{"formula": "W at the Hf site near the interface of a-HfO₂ on ML WS₂", "case": "a-HfO₂ side, 5.7 Å from interface 1, site with 6 O nearest neighbors", "xc": "HISS", "remark": "one site in one model; the same calculation in HSE06 missed its lab check", "ε(+2/+1) − E_VBM (monolayer WS₂) [eV]": 1.52}
{"formula": "zinc blende AlN with B on 16.7% of the cation sites and Lu on 16.7% of the cation sites", "case": "stress-free, one quasi-random Al32B8Lu8N48 cell", "xc": "LDA", "remark": "not checked against measurements", "relative energy (wurtzite phase = 0) [meV per formula unit]": 60.3}